First-principles data

| Compound | Case | Theory | Remark | ¹⁷O NMR quadrupolar coupling parameter C_Q [MHz] |
|---|---|---|---|---|
| reduced-density amorphous InGaZnO4 (ρ = 5.53 g cm⁻³) | O atom (bonded to 1 In, 1 Ga and 1 Zn at 1.83 to 2.12 Å), defect-free, melt-quenched sample 8 | HSE06 on r2SCAN geometries | such values missed their lab check; a learned potential made the glass | 5.91 |